DFT results

According to LDA, monoclinic Hf4ZrSc3Si4Ge4 (space group Cm) (remark: doubtful: it includes the strain energy of another functional's geometry) has an energy of mixing from HfZrSiGe and HfScSiGe in the Pmn21 structure of 0.062 meV/atom.
At the LDA level, Hf2ZrScSi2Ge2 (space group Pm) (remark: doubtful: it includes the strain energy of another functional's geometry) shows an energy of mixing from HfZrSiGe and HfScSiGe in the Pmn21 structure of -0.174 meV/atom.